Simulation summary

Q: What does HSE06 give for Cu<sub>3</sub>AgCd<sub>2</sub>Si<sub>2</sub>S<sub>8</sub> (#5)?
A: The mean distance d<sub>avg</sub> of the 4 nearest atoms from the S site is 2.367 Å.

Q: What does r2SCAN give for Mg<sub>2</sub>CdZnS<sub>4</sub> (#8)?
A: The mean distance d<sub>avg</sub> of the 4 nearest atoms from the S site is 2.445 Å.

Q: What does r2SCAN give for La<sub>6</sub>BiSbS<sub>6</sub> (#8)?
A: The mean distance d<sub>avg</sub> of the 4 nearest atoms from the S site is 2.878 Å.